DFT results

- CuMgO2 (P4/mmm), on the lattice of CuMnO2: DFT (PBE) density of states N(E) averaged over approximately EF ± 0.4 eV 0.391 states/eV per atom, maximum spin magnetic moment on a single atom 0.000 μB